r²SCAN+rVV10 predicts that 2H-WSSe has a mass per unit volume of 8.508 g/cm³, an avg. NN distance r_NN of 2.461 Å, an a-axis length of 3.256 Å, a unit cell dimension c of 12.54 Å and an average distance from the W site to its 6 nearest neighbors of 2.485 Å.
hybrid DFT (HSE06) predicts that BeZn3N2O (P4/mmm) has a D(E) averaged from about 0.2 eV below to about 0.2 eV above E_F of 0.016 states/eV per atom, a polycrystalline shear modulus in the Voigt-Reuss-Hill approximation of 45.99 GPa, a VRH-averaged elastic modulus E of 125.5 GPa, a C11 of 280.3 GPa, a C12 of 69.08 GPa and a C13 of 102.7 GPa.
DFT-PBEsol gives Sr2As2O2Se3 (C2/m) an average volume per atom of 22 Å3/atom.
PET-OMAD-S (machine-learned potential) gives HgPbSe2 (P-3m1) a formation energy from the elements of -0.3 eV/atom.
evGW0@r²SCAN gives NaCrO2 (sodium chromium oxide) (C2/m) a computed electronic band gap of 5.2 eV.
PBEsol+DMFT gives SnMn2 (P-62m) (using the Mn2Ge cell parameters) a largest local d moment surviving at long times in the paramagnet of 2.667 μ_B and a maximum instantaneous local moment of a d shell of 3.019 μ_B.
DFT (r2SCAN) gives RhLi5O4 (C2/m) a formation energy from the elements of -1.8 eV/atom.
r²SCAN+rVV10 predicts that AlBN2 (P-6m2) has an average volume per atom of 12 Å3/atom.